DFT results

| Formula | Symmetry | System | Theory | Remark | Result |
|---|---|---|---|---|---|
| trigonal SnPtSe4 | #156 | - | DFT-PBEsol | doubtful: the gap is so narrow that the bands may be crossed or inverted | calculated VBM–CBM gap 0.0 eV |
| SnGeSb2Te5 | Cm | - | DFT-PBE | - | calculated VBM–CBM gap 0.0 eV |
| monoclinic Ta3NbC4 | #10 | - | DFT-PBE | - | D_calc 12.63 g/cc; average nearest-neighbor distance ⟨dNN⟩ 2.235 Å |
| monoclinic MgSnGe2Sb4 | #8 | uniaxial [010] strain of -3% | DFT (LDA) | - | atomic volume 25 Å3/atom |